First-principles data

Crystal; Space group; System; Theory; V/N [Å³ per atom]
RbGaBiH; P3m1, trigonal; -; HSE06; 28
Co₇Al₂; P3̄m1, trigonal; spins alternating (11-20) planes; PBEsol; 11